First-principles data

bare buckled-dimer Ge(100)-p(2×2) + Br (6.3 nm⁻²), recoil ejection of GeBr from the surface, whole GeBr group kicked along the outward surface normal, 3 Ge–Ge bonds to the surface, group's Ge atom 2.18 Å below the topmost atom, 1.28 nm² cell, 0 K by r2SCAN meta-GGA (remark: Bader's method divides the host's own bonds unreliably) → Bader charge of the kicked Ge (before the kick) 0.39 e, mean Bader charge of the Ge bonded to it (before the kick) 0.13 e